Calculated properties

an m-ZrO2 (010) slab in vacuum (P21/c, 6 cation layers) (surface peroxide formed by adding 2 O to each face of the 27 Å² cell) was studied in r²SCAN+rVV10 (remark: not checked against measurements), where its average Bader charge per cation in cation layer 1 from each surface, both sides averaged equals 2.64 e, its average Bader charge per cation in cation layer 2 from each surface, both sides averaged equals 2.67 e and its average Bader charge per cation in cation layer 3 from each surface, both sides averaged equals 2.67 e.
Within r²SCAN+rVV10, a substrate-free HfO2 film 5 cation layers thick, cut parallel to the (101) plane of the tetragonal P42/nmc crystal (top and bottom surfaces each with 1 additional O bonded as peroxide per 45 Å² in-plane cell, indices in the 3.6 × 3.6 × 5.2 Å basis) (remark: not checked against measurements) is found to have an average Bader charge per cation in cation layer 1 from each surface, both sides averaged of 2.66 e, an average Bader charge per cation in cation layer 2 from each surface, both sides averaged of 2.68 e and an average Bader charge per cation in cation layer 3 from each surface, both sides averaged of 2.68 e.